{"formula": "MgZrRuRh", "sg": "P4mm", "case": "neutral Ru-on-Mg antisite, 32-atom cell", "xc": "GGA-PBEsol", "electronic density of states near the Fermi level (within about 0.4 eV) [states/eV per atom]": 0.519}